DFT results

Q: What does r2SCAN+rVV10 give for the band of the rock of CH3 bonded to N (mixed with the antisymmetric N-C stretch of CH3 bonded to N; the 3rd highest in wavenumber of 3 such; one mode per cell) at the reacting site after the step O-SiMe3* + Sn(NMe2)4 → O-Sn(NMe2)3* + SiMe3(NMe2) (earlier: SiMe3(NMe2) binds at O-H and loses NMe2 as HNMe2) on α-cristobalite SiO2(101) surface with 4.9 single silanol groups per nm² (supercell cross-section 1.6 nm²) (remark: not checked against measurements; the product may have lower forms)?
A: The infrared intensity per cell for polarization perpendicular to the surface is 2.8 km/mol.